PBE predicts that MnTe (space group P63/mmc) (at 0.5 GPa) has an average Fermi velocity of 3.321 10⁵ m/s and a highest spin magnetic moment among all atomic sites of 3.778 Bohr magnetons. When MnTe (NiAs type, P63/mmc) at ambient pressure is measured, the ordered moment is 5 μB (for Mn).